DFT results

| Crystal | System | Method | Remark | min. d(Cl–Mg), adsorbate Cl to surface Mg [angstrom] | min. d(O–Mg), adsorbate O to surface Mg [angstrom] | min. d(Mo–O), adsorbate Mo to surface O [angstrom] | Largest-magnitude change in Mo-Cl bond length on adsorption (signed) [angstrom] | Largest-magnitude change in Mo-O bond length on adsorption (signed) [angstrom] |
|---|---|---|---|---|---|---|---|---|
| clean MgO(100) with adsorbed MoO2Cl2 | intact molecule, surface coverage 0.71 nm^-2 | r2SCAN+rVV10 | a bond of the surface opens | 2.56 | 2.13 | 1.97 | 0.202 | 0.048 |